Simulation summary

- clean (0001) surface of ruthenium, reaction [C5H6O2]H* + Hf(NMe2)4 → [C5H6O2]Hf(NMe2)3* + HNMe2 (Hf(NMe2)4 = tetrakis(dimethylamido)hafnium) at a full inhibitor layer of acetylacetone (enol) (bound by Hacac → C5H7O2* + ½ H2; 2.5 per nm²), less one molecule per cell,, A = 1.57 nm² per cell: rev-vdW-DF2//r2SCAN+rVV10 (remark: not checked against measurements; the separated products may be too high) reaction energy (from the separated reactants to the separated products) -1.38 eV
- clean (-111) facet of monoclinic HfO2, reaction HfCl3* → HfCl2* + Cl* (further dissociation; following HfCl4 → HfCl3* + Cl*; the grafted Hf is bonded to two O of the surface), A = 1.31 nm² per surface cell: ωB97M-V//r2SCAN+rVV10 (remark: not checked against measurements) activation barrier (from the start of the path) 0.59 eV, reverse barrier 0.11 eV, overall barrier (largest rise from any state to a later one) 0.59 eV
- oxygen vacancy near the a-SiO2/a-InGaZnO4 interface (model 2), 5.7 Å from interface 1 in a-SiO2, coordinated by 2 Si: DFT-r2SCAN (remark: one site in one model; shallow levels aren't counted) stable charge with the Fermi level at the VBM of amorphous InGaZnO4 2 e, stable charge with the Fermi level at the CBM of amorphous InGaZnO4 0.00 e
- monoclinic zirconium dioxide (#14), S_O center, 3-fold Zr-coordinated O site, mean distance 2.09 Å, total magnetic moment 0 μB for q = 0 and 1 μB for q = -1: HISS (remark: such values missed their lab check) vertical photoionization energy (electron release from charge -1) 1.21 eV
- V_O in a-In-Ga-Zn-O (In:Ga:Zn = 2:1:3): DFT-r2SCAN (remark: a learned potential made the glass; not checked against measurements) standard deviation over sites of the lowest single-hop barrier (charge +2, the vacancy moves) 0.24 eV
- H/AlN(0001), with the reaction site excluded from the H coverage, reaction Ga(CH3)3(g) + NH2* → NH(Ga(CH3)2)* + CH4(g) (exchange with a surface group; the two bonds swap partners) at a surface Al atom, 0.75 ML H coverage, H on an adjacent Al, 1.00 nm² surface cell: transition-state theory on RPBE//r2SCAN+rVV10 (remark: not checked against measurements; a lower path may exist; the surface rearranged as it relaxed) log10 of the rate of crossing the barrier in s⁻¹ (from the gas at 1 Torr, per free site, 1100 °C) -5.8, log10 of the rate of crossing the barrier in s⁻¹ (from the gas at 1 Torr, per free site, 1350 °C) -4.7, log10 of the rate of crossing the barrier in s⁻¹ (from the gas at 1 Torr, per free site, 1600 °C) -4.0
- HZO (#7), Ti_Hf center, polar orthorhombic phase, Hf and Zr in alternate (001) planes, charge +2, spin 1, about C1 symmetry, nucleus: Zr with 7 O at 2.10 to 2.23 Å, 2.19 Å from the atom with the most spin: DD-PBE0 on HSE06 geometries (remark: a lower, rearranged state exists) net spin on the atom (in its Voronoi cell) -0.012 electrons
- solution-phase Si-Si bond oxidation of SiH(SiH3)(OH)-SiH3 (Si cluster model, oxidizer: H2O2, solvent: water), concerted oxidation with 3 additional explicit waters, etchant concentration 1 mol L⁻¹: DLPNO-CCSD(T)/CBS//B3LYP-D4 plus ωB97M-V/SMD solvation (remark: this method missed its lab check; the change with temperature is unreliable; a lower path may exist) log10 of the Eyring rate per bond in s⁻¹ (80 °C, 1 mol/L of etchant) -4.5
- Ge–O bond cleavage in GeCl3-OGeH3 (a cluster model of GeO2) by F⁻ in aqueous solution, 3 additional explicit water molecules, 1 M etchant, associative pathway, not the lowest path found: LC-ωPBE-D3(BJ)/SMD//B3LYP-D4 (remark: this method missed its lab check) Gibbs energy barrier at 25 °C (largest rise from the reactants or any minimum reached first) 55.9 kJ/mol
- interstitial O2 in a-InGaZnO with In:Ga:Zn = 4:1:1, void-adjacent site whose q = 0 configuration is triplet O2 with neither O metal-bound: DD-PBE0 (remark: a learned potential made the glass; not checked against measurements, and a related check on crystals missed; one site in one model) effective correlation energy U -0.02 eV
- methyl-functionalized amorphous SiO2 (model of SiOCH) with 2.8 Si-CH3/nm² and 1.4 OH/nm², reaction [C2H2O2]H* + RuO4 → [C2H2O2]ORuO2(OH)* at a full inhibitor layer of acetic acid (bound by AcOH + OH* → C2H3O2* + H2O; 0.7 per nm²), 1.45 nm² supercell, gas pressure 10 Pa: transition-state theory on optB88-vdW//r2SCAN+rVV10 (remark: not checked against measurements; one patch of a glass that a learned potential made; the product can fall back, so it assumes a further step that takes 1 s; the slab may have a lower form; with estimated vibrations) log10 of the net rate per site in s⁻¹, ignoring competing reactions (150 °C) -8.8, log10 of the net rate per site in s⁻¹, ignoring competing reactions (250 °C) -7.4, log10 of the net rate per site in s⁻¹, ignoring competing reactions (350 °C) -8.0
- Zn0.67Mg0.33O in the wurtzite structure with 2.08% of its O atoms removed without charge compensation, stress-free, one Zn32Mg16O47 SQS, most favourable unconstrained ferroelectric reversal path identified in a cell of 48 f.u.: r2SCAN+rVV10 (remark: not checked against measurements; its saddle is one of uniform reversal) switching barrier 51.9 meV per formula unit